YPt3Si2 (C2/m) / DFT (r2SCAN) / resistivity–mean free path product along the worst axis 37.4 ×10⁻¹⁶ Ω m²
KBa2Nb3O10 (P4/mmm) / r²SCAN shifted to the HSE06 gap / long-wavelength refractive index 2.05 / optical dielectric constant 4.22 / refractive index n (λ = 589 nm) 2.11 / long-wavelength refractive-index anisotropy 0.022 / refractive-index anisotropy at 589 nm 0.011 / reciprocal dispersive power 24